{"formula": "nickel gold fluoride (NiAuF6)", "sg": "R-3, #148", "xc": "r²SCAN+U", "rms displacement along one axis at 298 K (Ni) [Å]": 0.088, "rms displacement along one axis at 298 K (Au) [Å]": 0.081, "rms displacement along one axis at 298 K (F) [Å]": 0.116}
{"formula": "ZnAlVO4", "sg": "Imma", "xc": "r²SCAN+U", "rms displacement along one axis at 298 K (Zn) [Å]": 0.069, "rms displacement along one axis at 298 K (Al) [Å]": 0.061, "rms displacement along one axis at 298 K (V) [Å]": 0.058, "rms displacement along one axis at 298 K (O) [Å]": 0.067}
{"formula": "barium iridium hydride (Ba3Ir2H12)", "sg": "P-3m1, #164", "xc": "r2SCAN meta-GGA", "rms displacement along one axis at 298 K (Ba) [Å]": 0.122, "rms displacement along one axis at 298 K (Ir) [Å]": 0.104, "rms displacement along one axis at 298 K (H) [Å]": 0.179}
{"formula": "intermetallic CaMgPt", "sg": "Pnma, #62", "xc": "r2SCAN meta-GGA", "rms displacement along one axis at 298 K (Ca) [Å]": 0.099, "rms displacement along one axis at 298 K (Mg) [Å]": 0.099, "rms displacement along one axis at 298 K (Pt) [Å]": 0.094}
{"formula": "double perovskite Sm2NiMnO6", "xc": "r²SCAN+U", "rms displacement along one axis at 298 K (Sm) [Å]": 0.066, "rms displacement along one axis at 298 K (Ni) [Å]": 0.060, "rms displacement along one axis at 298 K (Mn) [Å]": 0.054, "rms displacement along one axis at 298 K (O) [Å]": 0.074}
{"formula": "YAB (YAl3(BO3)4)", "sg": "R32", "xc": "r2SCAN meta-GGA", "rms displacement along one axis at 298 K (Y) [Å]": 0.072, "rms displacement along one axis at 298 K (Al) [Å]": 0.059, "rms displacement along one axis at 298 K (B) [Å]": 0.063, "rms displacement along one axis at 298 K (O) [Å]": 0.072}
{"formula": "potassium dimolybdate (K2Mo2O7)", "sg": "P-1, #2", "xc": "r2SCAN meta-GGA", "rms displacement along one axis at 298 K (K) [Å]": 0.154, "rms displacement along one axis at 298 K (Mo) [Å]": 0.108, "rms displacement along one axis at 298 K (O) [Å]": 0.140}
{"formula": "barium strontium iridium oxide (Ba3SrIrO6)", "sg": "R-3c, #167", "xc": "r2SCAN meta-GGA", "rms displacement along one axis at 298 K (Ba) [Å]": 0.084, "rms displacement along one axis at 298 K (Sr) [Å]": 0.079, "rms displacement along one axis at 298 K (Ir) [Å]": 0.062, "rms displacement along one axis at 298 K (O) [Å]": 0.090}
{"formula": "terbium iron gallium sulfide (Tb3FeGaS7)", "sg": "P63, #173", "xc": "r2SCAN meta-GGA", "rms displacement along one axis at 298 K (Tb) [Å]": 0.093, "rms displacement along one axis at 298 K (Fe) [Å]": 0.108, "rms displacement along one axis at 298 K (Ga) [Å]": 0.089, "rms displacement along one axis at 298 K (S) [Å]": 0.091}
{"formula": "SrGa2Se2S2", "sg": "Cccm, #66", "xc": "r²SCAN+rVV10", "rms displacement along one axis at 298 K (Sr) [Å]": 0.114, "rms displacement along one axis at 298 K (Ga) [Å]": 0.102, "rms displacement along one axis at 298 K (Se) [Å]": 0.103, "rms displacement along one axis at 298 K (S) [Å]": 0.104}
{"formula": "GaTiSbO6", "sg": "P42nm, #102", "xc": "r2SCAN meta-GGA", "rms displacement along one axis at 298 K (Ga) [Å]": 0.061, "rms displacement along one axis at 298 K (Ti) [Å]": 0.062, "rms displacement along one axis at 298 K (Sb) [Å]": 0.052, "rms displacement along one axis at 298 K (O) [Å]": 0.069}
{"formula": "LiBaZr2F11", "sg": "I4/m", "xc": "r2SCAN meta-GGA", "rms displacement along one axis at 298 K (Li) [Å]": 0.129, "rms displacement along one axis at 298 K (Ba) [Å]": 0.101, "rms displacement along one axis at 298 K (Zr) [Å]": 0.074, "rms displacement along one axis at 298 K (F) [Å]": 0.109}
{"formula": "MnFeTi(PO4)3", "sg": "R3c, #161", "xc": "r²SCAN+U", "rms displacement along one axis at 298 K (Mn) [Å]": 0.097, "rms displacement along one axis at 298 K (Fe) [Å]": 0.070, "rms displacement along one axis at 298 K (Ti) [Å]": 0.066, "rms displacement along one axis at 298 K (P) [Å]": 0.066, "rms displacement along one axis at 298 K (O) [Å]": 0.098}
{"formula": "calcium copper zinc phosphide (Ca3Cu2Zn2P4)", "sg": "P-3m1, #164", "xc": "r2SCAN meta-GGA", "rms displacement along one axis at 298 K (Ca) [Å]": 0.088, "rms displacement along one axis at 298 K (Cu) [Å]": 0.088, "rms displacement along one axis at 298 K (Zn) [Å]": 0.095, "rms displacement along one axis at 298 K (P) [Å]": 0.080}
{"formula": "wurtzite beryllium selenide", "xc": "r2SCAN meta-GGA", "rms displacement along one axis at 298 K (Be) [Å]": 0.090, "rms displacement along one axis at 298 K (Se) [Å]": 0.074}
{"formula": "Cs3Sr2USe6", "sg": "C2/m", "xc": "r²SCAN+rVV10", "rms displacement along one axis at 298 K (Cs) [Å]": 0.147, "rms displacement along one axis at 298 K (Sr) [Å]": 0.110, "rms displacement along one axis at 298 K (U) [Å]": 0.089, "rms displacement along one axis at 298 K (Se) [Å]": 0.111}